First-principles data

Task: estimate the PW91 result for VRuSi (F-43m).
Answer: computed bandgap 0.00 eV

Task: estimate the r2SCAN meta-GGA result for Zr3NbN4 (Imma).
Answer: computed bandgap 0.00 eV

Q: What does GGA-PBEsol give for Pt2CuAl (P4/mmm) (+3% uniaxial strain along [110])?
A: The computed bandgap is 0.00 eV.

Q: What does r2SCAN meta-GGA give for Ta2O5 (Cmmm) (input structure: Cmmm, No. 65)?
A: The computed bandgap is 2.69 eV.
In the lab, Ta2O5 (phase not stated) shows a band gap of 4.0 eV (n-type).

Q: What does r2SCAN+D4 give for Mg2SiO4 (Fd-3m)?
A: The computed bandgap is 6.04 eV.
In the lab, Mg2SiO4 (forsterite, Pnma) shows a band gap of 8.8 eV (298 K, approximate value).

Task: estimate the GGA-PBEsol result for a sheet of HfZrP2ICl.
Answer: computed bandgap 1.07 eV

Task: estimate the optB86b-vdW result for CoPtAl2 (P4/mmm) (+2% biaxial strain in the (001) plane, other dimensions held).
Answer: computed bandgap 0.00 eV

Task: estimate the GGA-PBEsol result for MgZnAl4O8 (F-43m) (under biaxial strain of -0.75% in the (111) plane).
Answer: computed bandgap 4.47 eV

Q: What does GGA-PBE give for K2MnS2 (Ibam) (remark: not the ground state)?
A: The computed bandgap is 0.98 eV.

Task: estimate the PBE0@PBE result for AlTaO4 (I-4m2).
Answer: computed bandgap 4.82 eV

Task: estimate the HSE06@PBE result for InGa5P6 (Cm) (+1.2% shear deformation between [100] and [001]).
Answer: computed bandgap 1.80 eV

Task: estimate the HSE06+D4 result for MgZn7O8 (Pm) (uniaxial [010] strain of +1.6%).
Answer: computed bandgap 2.64 eV

Q: What does WC give for RbAsF6 (R-3) (uniaxial [0001] strain of -1.6%)?
A: The computed bandgap is 5.12 eV.

Q: What does GGA-PBEsol give for Y2Se2HI (Pmm2) ((010) in-plane biaxial strain of +3%, no out-of-plane cell relaxation)?
A: The computed bandgap is 0.15 eV.

Q: What does HSE06@PBE give for Ca3SnI8 (P3m1)?
A: The computed bandgap is 2.73 eV.

Task: estimate the HSE06 hybrid DFT result for BiFeO3 (R3c) (opposite spins on successive (0001) layers).
Answer: computed bandgap 3.39 eV

Q: What does HSE06@PBE give for GeSi9 (I-4)?
A: The computed bandgap is 1.12 eV.

Q: What does r2SCAN+rVV10 give for RuPtGeSi (P21)?
A: The computed bandgap is 0.00 eV.

Task: estimate the PBE0@PBE result for InAl2As3 (P3m1).
Answer: computed bandgap 2.20 eV

Q: What does TPSS give for La2CoNi (R3m) (P = 6 GPa)?
A: The computed bandgap is 0.00 eV.

Task: estimate the GGA-PBE result for MoPAs (Cmc21) (uniaxial [100] strain of +3.6%).
Answer: computed bandgap 0.00 eV

Q: What does GW (G₀W₀@PBE) give for Zr3HfO8 (P4/mmm) (at 6 GPa)?
A: The computed bandgap is 4.85 eV.

Task: estimate the GGA-PBE result for Ge2BiIn3Se8 (C222).
Answer: computed bandgap 0.00 eV

Task: estimate the GGA-PBE result for AlCu (R-3m) (uniaxial [0001] strain of +1.2%).
Answer: computed bandgap 0.00 eV
Experiment gives unstrained AlCu (body-centered orthorhombic) a band gap of 0 eV (metallic, no gap).